DFT results

orthorhombic Bi2S3, -2.4% uniaxial strain along [001], other dimensions held by LDA -> calculated min. direct gap 1.089 eV; vs lab value: Bi2S3 (Pnma): smallest direct gap 1.7 eV (electrodeposited film)
Ga3VO7 (R3m) by PBEsol -> hole conductivity effective mass (directional harmonic mean) 2.022 m_0, Voigt–Reuss–Hill shear modulus 52.31 GPa, Young's modulus (Voigt–Reuss–Hill average) 139.8 GPa, elastic modulus C11 196.4 GPa, elastic modulus C12 98.09 GPa
Ga3AlSb4 (Amm2), +1.2% uniaxial strain along [001] by PET-OMAD-S (machine-learned potential) -> mean atomic volume 28.8 Å3/atom
Mg2Bi2S4IBr (Cm) by r2SCAN -> average high-frequency dielectric constant 6.684, long-wavelength index of refraction (isotropic average) 2.585
ordered Al0.4In0.6N (Imm2) by LDA -> mean atomic volume 12.9 Å3/atom
K2NbAsO6 (Fm-3m) by GW (G₀W₀@r2SCAN) -> calculated energy gap 3.66 eV
La3Ga2 (I4/mmm), +3% biaxial strain in the (001) plane by WC -> calculated energy gap 0.00 eV
VRh2Sn (I4/mmm) by HSE06 -> DOS within ~0.4 eV of E_F 0.247 states/eV per atom, electron spin polarization in an energy window around E_F 13.30 %, maximum local spin moment 2.090 μB
Cs2ThCl4IBr (Cm) by r2SCAN -> mean atomic volume 38.3 Å3/atom
Zr2RuSi2 (Immm) by r2SCAN -> DOS within ~0.2 eV of E_F 0.514 states/eV per atom, Drude ħω_p (rms average over x, y and z) 3.434 eV, orientation-averaged ρλ product 17.14 10⁻¹⁶ Ω m²
La2OCl (R-3m) by PBEsol -> lowest zone-center optical phonon frequency (negative if imaginary) 109.3 1/cm, phonon-limited basal-plane resistivity at 300 K 22.70 μΩ·cm, phonon contribution to the c-axis resistivity at 300 K 25.58 μΩ·cm, e-ph coupling constant 0.525, 300 K electron mean free path 5.124 nm
Nb5Ga (P2/m) by HSE06 -> elastic Debye temperature θ_D 332.4 K